First-principles data

According to r2SCAN+rVV10, C₉H₁₆BF₄FeN₅O₃ (Cc, no. 9) has a ΔHf of -0.5 eV atom⁻¹.

According to r2SCAN+rVV10, TeSe (I4/mmm, no. 139) has a ΔHf of 0.1 eV atom⁻¹.

Experimentally, NaH3Se2O6 (P21/c) has a formation enthalpy of -1316.6 kJ/mol (single crystal, 298.15 K, solution/reaction calorimetry). At the r2SCAN level, NaH₃Se₂O₆ (Pc, no. 7) shows a ΔHf of -1.0 eV atom⁻¹.

According to r2SCAN+rVV10, HfSc₂Rb₃Te₆ (C2/m, no. 12) has a ΔHf of -1.3 eV atom⁻¹.

According to r2SCAN, Li2BaAsH (Cmcm) has a ΔHf of -0.9 eV atom⁻¹.

According to r2SCAN, K2PaWO6 (Fm-3m) has a ΔHf of -2.8 eV atom⁻¹.

As measured, Ni3C (hexagonal, R-3c) has a formation enthalpy of 36 kJ/mol (298 K). According to r2SCAN, rhombohedral trinickel carbide has a ΔHf of 0.1 eV atom⁻¹.

At the r2SCAN level, Mg₃B₇O₁₃S (I-4c2, no. 120) shows a ΔHf of -2.6 eV atom⁻¹.

According to r2SCAN+rVV10, Bi₅Pt₂ (C2/c, no. 15) has a ΔHf of -0.2 eV atom⁻¹.

At the r2SCAN level, Pd₉NiFe₂ (P4/mmm, no. 123) shows a ΔHf of -0.1 eV atom⁻¹.

At the r2SCAN level, GaNaS₂ (I-42d, no. 122) shows a ΔHf of -1.1 eV atom⁻¹.

At the r2SCAN level, GaAu₂Mg₈ (C2/m, no. 12) shows a ΔHf of -0.3 eV atom⁻¹.